Calculated properties

- FeRhIr2 [I4/mmm]: r²SCAN closest Fe–Ir contact distance 2.68 Å, closest Rh–Ir contact distance 2.68 Å
- AcNaOSe [P4/nmm, no. 129]: r²SCAN closest Ac–O contact distance 2.48 Å, closest Na–Se contact distance 2.85 Å
- PdCl3 [C2/c, no. 15]: r²SCAN closest Pd–Cl contact distance 2.32 Å
- C4H14N2O10S2V [P-1, no. 2]: r2SCAN+U+rVV10 closest H–O contact distance 0.99 Å, closest N–H contact distance 1.03 Å, closest H–C contact distance 1.08 Å, closest O–S contact distance 1.45 Å, closest V–O contact distance 1.58 Å